Simulation summary

| Compound | Space group | System | Method | Remark | Result |
|---|---|---|---|---|---|
| Li2InSbSe4 | I-4m2 | - | PBEsol | - | density of states within about 0.4 eV of the Fermi energy 0.153 states/eV per atom; highest Gamma-point phonon wavenumber of the calculated cell 215.1 cm⁻¹; shear modulus (VRH average) 30.54 GPa; E<sub>VRH</sub> 75.39 GPa; isotropic Poisson ratio (VRH) 0.234; v<sub>L</sub> (polycrystal) 4.091 km s⁻¹ |
| monoclinic LaZrTe<sub>3</sub> | C2/m | W-on-Zr substitution, substituted fraction x = 1/6 | r²SCAN+D3(BJ)-ATM | doubtful: it includes the strain energy of another functional's geometry | energy of substitution 3.16 eV |
| tetragonal CdSnSb<sub>2</sub> | I-42d | - | PBEsol | - | shear modulus (VRH average) 18.44 GPa; E<sub>VRH</sub> 48.41 GPa; elastic stiffness constant C<sub>11</sub> 59.19 GPa; elastic stiffness constant C<sub>12</sub> 35.01 GPa; elastic stiffness constant C<sub>13</sub> 34.95 GPa; elastic stiffness constant C<sub>33</sub> 59.01 GPa |
| tetragonal ZrTi<sub>4</sub> | I4/m | - | PBEsol | without LO-TO splitting | highest-frequency Γ mode without LO–TO splitting 228 cm⁻¹ |
| ZrCu5 | P6/mmm | Mo substituting for Zr, 1 in 6 | r2SCAN | - | energy of substitution 2.79 eV |
| Ta2AuAl | P4mm | (110) surface, 10.1 Å film | PBEsol | - | density of states within about 0.2 eV of the Fermi energy 0.672 states/eV per atom |
| MnAl (manganese aluminum) | - | thin (100)-oriented layer, around 8 Å in thickness, indices relative to the ordered structure's axes, outermost Al exchanged for Sn | r2SCAN | doubtful | work function φ 4.34 eV |
| rhombohedral Sc<sub>2</sub>ZrN<sub>2</sub> | R-3m | - | PET-OMat-S (machine-learned potential) | without LO-TO splitting | highest-frequency Γ mode without LO–TO splitting 495 cm⁻¹ |